CaAg<sub>3</sub> [P6<sub>3</sub>/mmc] by DFT-r2SCAN => minimum Ag–Ag interatomic distance 2.90 Å, NN Ca–Ag separation 3.12 Å
monoclinic Pb2US4I [C2/m, monoclinic] by r2SCAN+rVV10 => NN U–S separation 2.56 Å, NN Pb–S separation 2.81 Å, NN Pb–I separation 3.32 Å